First-principles data

We ran PET-OMat-S (machine-learned potential) on TiHfCSb (space group #187) and found that its bulk elastic modulus is 135 GPa.